DFT results

Crystal  Space group  Method  me* [m0]
TlRuCl6  R-3m  r2SCAN+rVV10  7.80
NaSrInAs2  C2/m  r2SCAN+rVV10  0.12
Na3Pm2AcSe6  C2/m  r2SCAN+rVV10  0.52
KHC3O2  P21/c  DFT-r2SCAN  11.00
KAgClF  P63mc  r2SCAN+rVV10  0.43
Pr4Si2O7Se3  I41/amd  DFT-r2SCAN  1.70
CrI3  R-3  r2SCAN+U+rVV10  3.00
ScTiRuO6  P-31c  DFT-r2SCAN  8.30
Rb2ZnSi2O6  C2221  DFT-r2SCAN  0.44
FrRb2Sb  Fm-3m  r2SCAN+rVV10  0.15
C13H3BBr6F2N2S  P-1  r2SCAN+rVV10  19.00
Rb6HBr3F2  C2/m  r2SCAN+rVV10  0.97
ScCrO3  P213  r2SCAN+U  7.20
hanawaltite (Hg7O3Cl2)  -  DFT-r2SCAN  0.46
C22H24N2NiO8  P-1  r2SCAN+rVV10  3.70
Cs4AgAuAs2  C2/m  r2SCAN+rVV10  0.39